Simulation summary

[r2SCAN] ordered Ti₃Mo₁.₅W₀.₅Rh (I4mm): density of states within about 0.4 eV of the Fermi energy = 0.971 states/eV per atom, mixing enthalpy with respect to P4/mmm Ti₃Mo₂Rh and P4/mmm Ti₃W₂Rh = 0.147 meV per atom